DFT results

We ran r²SCAN on ZrNF (space group P2₁/c, monoclinic) and found that its volume is 12.7 Å³ per atom. We ran r²SCAN+rVV10 on rhombohedral YOCl and found that its density is 4.05 g/cm³, its energy above competing phases is -106 meV/atom and its cohesive energy is 6.34 eV/atom. When magnesium-doped GaN with a dopant concentration of 10^19 cm⁻³, grown at 700 °C with anion share 1 and a hydrogen partial pressure of 10^0 bar is calculated with r²SCAN (remark: hydrogen from H2 or its compound with the anion, whichever gives it the lower chemical potential), the Fermi level at 300 K is 0.126 eV and the acceptor level is 0.218 eV. We ran r²SCAN on CdS grown anion-first on GaAs that is strained by +2.5%, with gallium–selenium pairs (remark: positive if it keeps its carrier in the second material) and found that its valence band offset is 0.918 eV and its conduction band offset is 0.137 eV. When LaThCu₄ (space group P6/mmm, hexagonal) is calculated with r²SCAN, the volume is 20.0 Å³ per atom. When the (0001) surface of LiBiO3 (space group R-3) is calculated with HSE06, with the vacuum from r²SCAN+rVV10, the ionisation energy by HSE06 is 8.18 eV and the electron affinity by HSE06 at the most stable face is 5.50 eV. We ran r²SCAN on La₂Ni₂In (space group P4/mbm, tetragonal) and found that its density is 7.51 g/cm³, its energy above competing phases is 16 meV/atom, its cohesive energy is 4.35 eV/atom and its states at Fermi level is 0.68 per eV per atom. We ran r²SCAN+rVV10 on InTeBr(100) surface (space group P2₁/c, monoclinic) and found that its surface energy is 0.11 J/m².